V_Ti-V_O in rutile TiO₂ (-1 charge state, S = 1/2, symmetry close to C1) was studied in PBEsol on HSE06 geometries (remark: this charge is never the stable one), where its total spin-up minus spin-down population of the O atoms equals 1.08 electrons and its total spin-up minus spin-down population of the Ti atoms equals -0.09 electrons.
The etch step (*O)3SiCl + HF(g) + HF(g) → (*O)3SiF + HCl(g) + HF(g) (HF replacing Cl, with a second HF as the proton's relay) on (101)-oriented SiO₂ in the alpha-cristobalite phase with 4.9 surface Cl atoms per nm² (1.63 nm² supercell) was studied in HSE06-D3(BJ)//r2SCAN+rVV10, where its calculated HOMO–LUMO gap of the thin slab before the step, including surface states equals 7.76 eV, its E_HOMO − E_vac of the slab before reaction equals -9.28 eV, its lowest unoccupied level of the slab relative to the vacuum level before reaction equals -1.51 eV, its calculated band gap of the thin slab at the transition state, including surface states equals 7.53 eV, its calculated band gap E_g of the thin slab after reaction (surface states included, any gas-phase product removed) equals 7.75 eV and its slab HOMO energy vs. vacuum after reaction, with any gas-phase product removed equals -9.32 eV.
a free-standing HfO₂ slab (parent phase: polar orthorhombic Pca21, orientation: (001), cation layers: 6) (polar along c, 1×2 in-plane supercell, 2 ion pairs adsorbed (OH⁻ on the positive side, H⁺ on the negative side), 2 substitutional samarium on hafnium sites and 1 oxygen vacancy per 52 Å² supercell, dopants in the cation plane nearest the negative polar surface) was studied in one-shot HSE06 on r2SCAN+rVV10 orbitals and geometries (remark: not checked against measurements; sensitive to the arrangement of H; the k-mesh can miss a band edge; 4f levels left out), where its ionisation energy E_I on the P+ side equals 7.45 eV, its ionisation potential at the negatively polarised face equals 6.11 eV, its E_vac − E_CBM at the positive polar face equals 2.30 eV, its E_ea (negatively polarised face) equals 0.96 eV and its calculated E_g (counting any surface states) equals 5.15 eV.
Within harmonic transition-state theory on RPBE//rev-vdW-DF2, *CH₃NH₂ → *CH₃NH + *H on t-MoSi₂(112) (tetragonal phase, Si-terminated) is found to have a log10 of the forward rate constant in s⁻¹ at 200 °C of 4.2, a log10 of the forward rate constant in s⁻¹ at 300 °C of 5.7, a log10 of the forward rate constant in s⁻¹ at 400 °C of 6.7, a log10(k_rev/s⁻¹) at 300 °C, per site at unit coverages of -0.6 and a log10 of the fraction of gas-phase collisions with the surface that lead to reaction at 300 °C of -5.3.